paramontroseite vanadium(IV) oxide by r²SCAN → longest V bond length in the first coordination shell 2.085 Å
Ca5VO6 (space group C2/m), uniaxially strained by +1% along [010] by HSE (remark: not the ground state) → longest V bond length in the first coordination shell 2.293 Å, strain averaged over the two transverse directions -0.224 %
V2Ni (space group Fmmm), +2% isotropic strain within the (010) plane by r²SCAN → longest V bond length in the first coordination shell 2.836 Å, lattice strain perpendicular to the (010) planes -2.430 %
V2Rh3 (space group Immm) by r²SCAN → longest V bond length in the first coordination shell 2.943 Å
TaVGa2 (space group Amm2), +1.6% isotropic strain within the (001) plane by r²SCAN → longest V bond length in the first coordination shell 3.372 Å
BiSbV2O8 (space group P2), +3% isotropic strain within the (100) plane by r²SCAN → longest V bond length in the first coordination shell 1.753 Å, lattice strain perpendicular to the (100) planes 0.845 %
VRuPtAu (space group Pmmm), +1.5% isotropic strain within the (100) plane by r²SCAN (remark: doubtful) → longest V bond length in the first coordination shell 2.841 Å, lattice strain perpendicular to the (100) planes -1.692 %
Ca2V2O7 (space group P-1) by r²SCAN → longest V bond length in the first coordination shell 2.039 Å
V3B4 (space group Immm), uniaxially strained by -2% along [100] by r²SCAN → longest V bond length in the first coordination shell 2.361 Å, strain averaged over the two transverse directions 0.361 %
V9Ti2Re (space group Cmmm) by r²SCAN → longest V bond length in the first coordination shell 3.190 Å
V2B3 (space group Cmcm), uniaxially strained by +3% along [100] by r²SCAN → longest V bond length in the first coordination shell 2.381 Å, strain averaged over the two transverse directions -0.503 %
V2Al (space group Cmcm), +1% isotropic strain within the (010) plane by r²SCAN → longest V bond length in the first coordination shell 3.128 Å, lattice strain perpendicular to the (010) planes -1.321 %
V2MoO8 (space group Cmm2) by r²SCAN → longest V bond length in the first coordination shell 2.006 Å
VNi (space group P21/m), uniaxially strained by -0.8% along [010] by r²SCAN → longest V bond length in the first coordination shell 2.777 Å, strain averaged over the two transverse directions 0.216 %
copper(II) metavanadate (CuV2O6) (space group P-1), uniaxially strained by +0.5% along [001] by HSE → longest V bond length in the first coordination shell 1.979 Å, strain averaged over the two transverse directions -0.130 %
vanadium diphosphide (VP2) (space group C2/m), uniaxially strained by +1.6% along [001] by r²SCAN → longest V bond length in the first coordination shell 3.102 Å, strain averaged over the two transverse directions -0.287 %
Sc3VO4Br4 (space group Fmm2), 1.5 GPa by r²SCAN+D3(BJ) → longest V bond length in the first coordination shell 2.133 Å, relative change in volume ΔV/V_0 -3.903 %
Cs2VI3F (space group Immm), uniaxially strained by +2% along [010] by HSE → longest V bond length in the first coordination shell 2.142 Å, strain averaged over the two transverse directions -0.382 %
V5Ru (space group Cmmm), -0.75% isotropic strain within the (100) plane by r²SCAN → longest V bond length in the first coordination shell 2.987 Å, lattice strain perpendicular to the (100) planes 0.911 %